| Compound | Symmetry | System | Method | Result |
|---|---|---|---|---|
| Fe13Ge3 | Pm-3m | +0.75% biaxial strain in the (001) plane | DFT (PBEsol) | crystal density 8.756 g cm⁻³; avg. NN distance r_NN 2.429 Å; min. Fe–1NN distance 2.418 Å; distance from iron to the furthest atom in its first coordination sphere 2.463 Å; lattice strain perpendicular to the (001) planes -1.014 % |
| K2CdSiTe4 | Fmm2 | - | DD-PBE0+SOC | calculated smallest direct gap 1.475 eV |
| La2Rh2SiGeN2 | Imma | at a pressure of 7.5 GPa | DFT (r2SCAN) | volume 16.1 Å^3/atom |
| ZnO | Pm-3m | - | DFT (r2SCAN) | density of electronic states g(E) within roughly 0.2 eV on either side of the Fermi level 0.064 states/eV per atom |